Calculated properties

C on O's site in a stack of amorphous SiO2 between TiN(001) electrodes with 1.7 more O per nm², 2.7 Å from the electrode's outer plane at interface 1, at a site bonded to 2 Si + 1 Ti, 8.6×10¹³ per cm² | HSE06 (remark: one site in one model; the defect moves or rebonds away from this site; includes another atom's leaving its site) | defect-to-electrode electron transfer (Bader charge analysis) -1.01 | Bader effective charge of the C atom (negative = electrons gained) -2.80 e
the gas-phase dissociative electron attachment e⁻ + Co(O)H2 → CoH2⁻ + O | ωB97M-V//ωB97X-D3(BJ) (remark: not checked against measurements; unsure, as CCSD(T) disagrees; the double hybrid and the other functionals disagree; a species has a lower, rearranged form; the neutral has a lower form) | thermodynamic energy threshold E$_{thr}$ at 0 K 1.22 eV
gas-phase dissociative electron attachment e⁻ + Ru(acac) → Ru⁻ + acac, acac: acetylacetonato | ωB97M-V//ωB97X-D3(BJ) (remark: not checked against measurements; a ground state's spin is unsure; an atom's spin-orbit lowering may be too small) | thermodynamic energy threshold E$_{thr}$ at 0 K 2.52 eV
interstitial H near the interface of SiO$_{2}$ on Si$_{0.75}$Ge$_{0.25}$(110) strained to Si, d = 0.1 Å from interface 2 into Si$_{0.75}$Ge$_{0.25}$, q = +1: 2 Si neighbours, q = -1: 1 Si neighbours | TASK (remark: one site in one model; a metastable level in HSE06; its depth differs with its charge; the same calculation in HSE06 missed its lab check) | Fermi level position above the Si$_{0.75}$Ge$_{0.25}$ VBM where the stable charge state changes between +1 and 0 0.47 eV
organosilica glass (SiCOH) with equimolar CH3 and Si (model composition Si$_{22}$C$_{22}$O$_{33}$H$_{66}$), one H2 molecule, site of lowest insertion energy in one supercell, nearest atom of the unperturbed glass 2.37 Å from its center, tightest contact H–H 2.50 Å | PBE0-D3(BJ) on r2SCAN+rVV10 geometries (remark: not checked against measurements; the glass is a bond-switching model) | incorporation energy E$_{inc}$ (free-gas reference, negative means bound) -0.10 eV
gaseous AlH3(OH2)⁺, doublet, cation of: aquatrihydridoaluminium | ωB97X-D3(BJ) | Hirshfeld charge on Al 0.65 e | minimum q$_{Hirshfeld}$ among terminal H ligands of the central Al atom -0.09 e | highest Hirshfeld charge on a terminal H atom bonded to the central Al 0.02 e | Hirshfeld charge on the aqua ligand 0.41 e | Al Hirshfeld spin population 0.31 | lowest integrated spin density of one terminal H on the central Al (Hirshfeld partitioning) 0.00
TiSi (space group Pnma), W on Si's site | r2SCAN (remark: not checked against measurements) | formation energy relative to the most stable W site in the extreme Ti-rich limit, where a native defect has zero formation energy 0.00 eV | formation energy relative to the most stable W site in the extreme Si-rich limit, where a native defect has zero formation energy 6.08 eV | relative formation energy of W (most stable site = 0) at chemical potentials midway between the two limits 2.57 eV
reaction Ta(NH)* → TaN* + H* on N-terminated ε-TaN(10-11) | harmonic transition-state theory on rev-vdW-DF2 (remark: this method missed its lab check on barriers) | log10(k$_{1}$/s⁻¹), forward step, T = 200 °C 4.5 | log10(k$_{1}$/s⁻¹), forward step, T = 300 °C 6.0 | log10(k$_{1}$/s⁻¹), forward step, T = 400 °C 7.0 | log10 of the site-normalized backward rate constant in s⁻¹ at unit coverages, 300 °C -1.6
Ir (space group Fm-3m), Ti-Ti pair (Ti on Ir's site), 108-site supercell, 4.73 Å apart, on lattice sites 4.72 Å apart, sharing 2 host neighbours | PBEsol on rescaled r2SCAN geometries (remark: the same calculation in r2SCAN missed its lab check on indium's pairs in Cu and Ag; the interaction reaches far, so further shells and periodic images may matter) | binding energy (positive for attraction) -0.100 eV
atomic Cl adsorbed on 4H-SiC(0001), with one OH on each top Si atom, adsorbate surface density 1.02 × 10¹⁸ m⁻² | r2SCAN+rVV10 (remark: a self-trapped state could be lower; the gap nearly closes, so it's sensitive to the cell and method; an idealized termination) | E$_{ads}$,nl (nonlocal dispersion part of the adsorption energy) -0.11 eV | change in zero-point energy upon adsorption 0.03 eV | highest harmonic ν̃ of the adsorbate 216 cm-1
Rh (space group Fm-3m), Ti on Rh's site at the top of the slip by 1/6[11-2] on (111) | r2SCAN (remark: not checked against measurements) | ΔE$_{seg}$ (site adjacent to the fault plane, nearest position, negative = segregation favored) 0.019 eV | segregation energy at the lowest-energy site near the fault (negative = bound) -0.137 eV | Δγ per 1% of sites (dilute random solution estimate) -5.2 mJ/m²
amorphous AlF$_{3}$, reaction Al* + 3 F* + 2 SiCl4(g) → Al vacancy + AlFCl2(g) + 2 SiFCl3(g) at a top Al atom (originally bonded to 5 F), 1.39 nm² slab cell | r2SCAN+rVV10 (remark: this method missed its lab check on which materials etch; one site of one small amorphous model) | overall ΔE per removed atom 3.74 eV
gaseous FeCl3⁺, quintet, cation of: iron trichloride | B2GP-PLYP-D3(BJ)//ωB97X-D3(BJ) (remark: a ground state's spin is unsure) | septet electronic energy relative to the quintet -0.07 eV
the reactant complex of the gas-phase abstraction TaF5 + CH3 → TaF4 + CH3F, doublet | ωB97X-D3(BJ) | S − S(separated reactants) at 298 K and 1 bar -121.0 J/(mol K) | r_Ta–C (extra reactant–reactant bond) 2.74 Å | MBO(Ta–C) for the additional bond between reactants 1 and 2 0.33 | Hirshfeld charge of the first reactant fragment -0.17 e | net spin population on the first reactant fragment 0.18
gaseous Cu(P(CH3)3)(acac), acac: acetylacetonate | PBE0-D3(BJ) | central Cu to ligand O bond distance 1.961 Å | central Cu to ligand P bond distance 2.122 Å | IAO atomic charge at the Cu center 0.63 e | net Bader charge on the Cu center 0.54 e
tetragonal YPt$_{2}$Si$_{2}$ (space group P4/nmm), at the r2SCAN equilibrium geometry | HSE06 + Boltzmann transport with a constant relaxation time (remark: the same calculation in r2SCAN missed its lab check on Hall coefficients for a constant mean free path) | initial slope dρ_H/dB of the ordinary Hall resistivity for B ∥ a at 295 K (negative if electron-like) 1.78 ×10⁻¹⁰ m³/C | R$_{H}$ (ordinary, B → 0, B ∥ c, T = 295 K, negative if electron-like) 0.113 ×10⁻¹⁰ m³/C | orientation-averaged normal Hall coefficient at 295 K (low field, negative for n-type conduction) 1.22 ×10⁻¹⁰ m³/C
cubic RuAl (space group Pm-3m), constant hydrostatic P = 8 GPa, tension ∥ [111], other σ$_{ij}$ relaxed, σ and ε referenced to the state under P alone | r2SCAN (remark: run without spin, though a magnetic state lies lower at the highest stress; past the first instability in r2SCAN) | min. Ru-Al distance at max. stress (neighbors defined at zero strain) 2.51 Å | maximum Ru–Al bond length at peak stress (bonds as defined in the unstrained crystal) 3.00 Å | smallest ruthenium–ruthenium separation at maximum stress between atoms that were neighbours at zero strain 3.05 Å | longest Ru–Ru bond length at peak stress (bonds as defined in the unstrained crystal) 3.05 Å | smallest aluminum–aluminum separation at maximum stress between atoms that were neighbours at zero strain 3.05 Å | longest Al–Al bond length at peak stress (bonds as defined in the unstrained crystal) 3.05 Å
the gas-phase protolysis AlF3 + H2O2 → Al(OOH)F2 + HF | transition-state theory with Eckart tunneling on ωB97M-V//ωB97X-D3(BJ) (remark: this method missed its lab check on rates; overstated, as the saddle lies below the reactants; the pair may be trapped as a complex) | log10 k at 100 °C (high-pressure limit, k in cm³ molecule⁻¹ s⁻¹) -13.6 | log10 k at 200 °C (high-pressure limit, k in cm³ molecule⁻¹ s⁻¹) -13.3 | log10 k at 300 °C (high-pressure limit, k in cm³ molecule⁻¹ s⁻¹) -13.2 | log10 k at 400 °C (high-pressure limit, k in cm³ molecule⁻¹ s⁻¹) -13.1
pair of neutral Mo and Ir atoms in vacuum, lowest potential curve found, separated-atom asymptote set to zero | scalar-relativistic ωB97M-V (remark: not checked against measurements; lacks spin-orbit coupling, which matters here) | interaction potential at an internuclear distance of 1.8 Å -0.534 eV | interaction potential at an internuclear distance of 2 Å -2.326 eV
Al(N(CH$_{3}$)$_{2}$)(ads) → Al(ads) + N(CH$_{3}$)$_{2}$(ads) on Mo(110) | optB88-vdW//rev-vdW-DF2 (remark: the same calculation in rev-vdW-DF2 missed its lab check) | transition-state energy relative to the adsorbed reactant 0.56 eV
α-Al$_{2}$O$_{3}$ (space group R-3c), ruthenium-for-aluminum substitution ($\mathrm{Ru_{Al}}$), overall spin moment 1 μB when the defect charge is 0, 0 μB when it is -1 | HSE06 (remark: from an extrapolated curve; such barriers missed their lab check, and real ones can be far lower) | classical hole capture barrier at charge -1 from the configuration coordinate diagram 2.43 eV
cubic RhAl (space group Pm-3m), cleavage on the (110) plane | r2SCAN (remark: this method missed its lab check; leaves out plastic flow and lattice trapping) | K_Ic (Griffith) 1.14 MPa m^0.5
reaction Ru(tmm)* → Ru* + tmm* on Ru(10-15), tmm: trimethylenemethane | rev-vdW-DF2 (remark: this method puts whole depositions too far uphill) | reaction energy with each species adsorbed separately -0.05 eV
SiCl2CH2CHCH2 adsorbed on Co/Si-terminated CoSi2(110) | rev-vdW-DF2 (remark: this method missed its lab check) | E$_{form}$ using CH$_{4}$, SiH$_{4}$, HCl and H$_{2}$ gases as references -0.84 eV
bare Cu(111) versus amorphous SiO2 with 4.1 OH per nm², initial uptake of HfCl4 after the inhibitor methanethiol (100 Pa; a layer with a one-molecule gap in each cell wherever it stays), precursor at 10 Pa | transition-state theory on optB88-vdW//r2SCAN+rVV10 (no better than guessing on published processes) (remark: r2SCAN+rVV10 missed its lab check on sticking probabilities; first steps on ideal surfaces, not a film's selectivity; one patch of a glass that a learned potential made; the slab has a lower form; this approach missed its lab check on selectivity) | orders of magnitude by which uptake on Cu(111) is faster than on SiO$_{2}$ at 150 °C 0.0
superlattice of alternating (001) layers of perovskite SrTiO$_{3}$ and SrHfO$_{3}$, 1 and 1 cation planes in turn, stress-free, space group Pc, pseudocubic axes a ≤ b, single domain at 0 K and fixed strain | PBEsol (remark: the same calculation in r2SCAN+rVV10 missed its lab check; the cell is polar, so this may be a frozen ferroelectric's response; its symmetry isn't settled; omits the quantum motion that keeps real SrTiO3 non-polar) | lowest principal static k-value 37.2 | median eigenvalue of the static permittivity tensor ε$_{s}$ 53.5 | ε$_{static}$ (largest eigenvalue) 57.1
the reaction CH2N* → HCN* + H* on Si-terminated NbSi2(10-12) | RPBE//rev-vdW-DF2 (remark: not checked against measurements; the surface itself rearranges) | reaction energy with each species adsorbed separately 0.10 eV
amorphous indium zinc oxide (In:Zn = 1:2 in atomic ratio) with interstitial oxygen, at a site where it rests at charge 0 as a peroxide ion, with O bonded to In at 2.18 Å, In at 2.23 Å, In at 2.32 Å, and O bonded to Zn at 2.02 Å, Zn at 2.05 Å, Zn at 2.27 Å | HSE06 (remark: a learned potential made the glass; not checked against measurements, and a related check on crystals missed; a single hole may be bound too weakly; one site in one model; includes a lasting rearrangement of the glass; a lower form of another sort isn't counted) | effective Hubbard correlation energy U of the defect -1.09 eV
[Co(C$_{6}$H$_{4}$NO$_{2}$)(H$_{2}$O)$_{4}$]⁺(aq), octahedral, quartet, ligand bound by 1 carboxyl O and 1 ring N; ligand, in any protonation state: picolinate | B3LYP-D4/C-PCM with no outer waters | maximum harmonic vibrational wavenumber 3832 cm-1
near-interface hydrogen interstitial in SiO$_{2}$/4H-SiC(1-100), 1.8 Å into the amorphous SiO2 from interface 1, bonded to 1 O at charge +1, bonded to 1 O at charge -1, Fermi level at the VBM of 4H-SiC, against H2 molecules | r2SCAN (remark: one site in one model; the H stays a proton, with its electrons on the stack's own atoms; not checked against measurements) | E$_{f}$ (q = 0) 0.44 eV | E$_{f}$ (q = -1) 1.68 eV
tetragonal HfO$_{2}$, tantalum-for-hafnium substitution ($\mathrm{Ta_{Hf}}$) | DD-RSH-CAM (remark: this charge state isn't settled) | d$_{min}$(Ta–O), q = +1 1.93 Å | displacement of Ta from the lattice site in charge state +1 0.00 Å | d$_{min}$(Ta–O), q = 0 2.01 Å | displacement of Ta from the lattice site in charge state 0 0.01 Å | d$_{min}$(Ta–O), q = -1 2.14 Å | displacement of Ta from the lattice site in charge state -1 0.00 Å
an isolated pair of neutral Mg and Tl atoms, lowest electronic state found, positive if the Tl end is positive | scalar-relativistic r2SCAN | electric dipole moment μ(r = 1.2 Å) -0.80 D | electric dipole moment μ(r = 1.3 Å) -0.80 D | electric dipole moment μ(r = 1.4 Å) -0.86 D | electric dipole moment μ(r = 1.5 Å) -0.95 D | electric dipole moment μ(r = 1.6 Å) -1.07 D | electric dipole moment μ(r = 1.8 Å) -1.33 D